Calculated properties

| crystal | space group | case | functional | remark | defect formation enthalpy ΔH_f [eV] |
|---|---|---|---|---|---|
| LaCoBC | P4/nmm | neutral B-on-C antisite, 32-atom cell, from the pure elements | r²SCAN | - | -0.13 |
| Hf₃Sn₂Se₅Te₅ | P1 | point defect Seᵢ⁰, 30-site supercell, all Δμ = 0 relative to the elemental phases | rVV10 | - | 0.03 |
| In₂Al₄AsSb₅ | P1 | point defect V_Al⁰ (site 1 of 4), 24-site supercell, all Δμ = 0 relative to the elemental phases | PBEsol | - | 2.51 |
| NiSn2 | Fm-3m | neutral Ni interstitial, 24-atom cell, Ni-rich | PET-OMat-S (machine-learned potential) | - | 0.58 |
| CaYTeSe | R3m | point defect Nᵢ⁰, 28-site supercell, all Δμ = 0 relative to the elemental phases | rMS-RPBEl | doubtful: it includes the strain energy of another functional's geometry | -1.11 |
| Cu2HgSnS2Te2 | C2 | neutral Cu interstitial, 32-atom cell, from the pure elements | HSE06 | doubtful: it includes the strain energy of another functional's geometry | 1.29 |
| Ag₂HgGeS₂Se₂ | C2 | point defect S_Se⁰, 32-site supercell, all Δμ = 0 relative to the elemental phases | HSE06 | - | 0.00 |
| Cd3HgZn2Te6 | P3m1 | neutral Hg-on-Te antisite (site 4 of 6), 36-atom cell, from the pure elements | LDA | doubtful: it includes the strain energy of another functional's geometry | 2.57 |
| BaFeP | P4/nmm | neutral Fe vacancy, 24-atom cell, from the pure elements | PBEsol | - | 1.89 |
| TbFe2Si2 | I4/mmm | neutral Tb vacancy, 25-atom cell, from the pure elements | r²SCAN | not the ground state; doubtful: it includes the strain energy of another functional's geometry | 4.08 |
| Ba-Mg-Cu compound BaMgCu | P4/nmm | point defect V_Mg⁰, 24-site supercell, all Δμ = 0 relative to the elemental phases | HSE06 | doubtful: it includes the strain energy of another functional's geometry | 0.98 |
| MgTi3C | Pm-3m | neutral Mg-on-Ti antisite, 40-atom cell, from the pure elements | PET-OMat-S (machine-learned potential) | - | 1.36 |
| Mg-Pt-Sn compound Mg₂Pt₉Sn | P4/mmm | point defect V_Pt⁰ (site 3 of 4), 24-site supercell, all Δμ = 0 relative to the elemental phases | LDA | doubtful: it includes the strain energy of another functional's geometry | 2.36 |
| calcium nickel zinc antimonide Ca₃Ni₂Zn₂Sb₄ | P3̄m1 | point defect V_Ni⁰, 33-site supercell, all Δμ = 0 relative to the elemental phases | HSE06 | doubtful: it includes the strain energy of another functional's geometry | -0.59 |
| Hf4GaN2 | P21/m | neutral N-on-Ga antisite, 28-atom cell, from the pure elements | r²SCAN | doubtful | -1.18 |
| zirconium zinc oxide Zr₄ZnO₂ | P2₁/m | point defect Zr_Zn⁰, 28-site supercell, all Δμ = 0 relative to the elemental phases | PET-OMat-S (machine-learned potential) | - | 2.09 |
| Cd5Hg3Te8 | P-4 | neutral Cd vacancy (site 1 of 4), 32-atom cell, from the pure elements | r²SCAN+rVV10 | - | 2.43 |
| GeSi₁₃ | Imm2 | point defect V_Si⁰ (site 5 of 7), 70-atom simulation cell, Ge-rich chemical potentials | HSE06 | doubtful: it includes the strain energy of another functional's geometry | 4.11 |
| barium rhodium bismuth oxide Ba₃Rh₂BiO₉ | P3̄m1 | point defect Biᵢ⁰, 30-site supercell, all Δμ = 0 relative to the elemental phases | r²SCAN | doubtful | 3.45 |
| calcium platinum gallium phosphide Ca₂Pt₇GaP₃ | I4̄m2 | point defect V_Pt⁰ (site 3 of 4), 26-site supercell, all Δμ = 0 relative to the elemental phases | r²SCAN | - | 1.09 |
| Rh2Pt9Au | P4/mmm | neutral Au-on-Pt antisite (site 3 of 4), 24-atom cell, from the pure elements | PBEsol | - | 0.41 |
| Sc6Rh5Ge | Immm | neutral Rh vacancy (site 3 of 3), 24-atom cell, from the pure elements | SevenNet-0 (machine-learned potential) | - | 2.10 |
| HfZrCS | R3m | neutral S interstitial, 28-atom cell, from the pure elements | MS1 | doubtful: it includes the strain energy of another functional's geometry | 5.75 |
| beta-CsBiS₂ | - | point defect V_Cs⁰, 32-site supercell, all Δμ = 0 relative to the elemental phases | MACE-MPA-0+D3(BJ) (machine-learned potential) | - | 2.93 |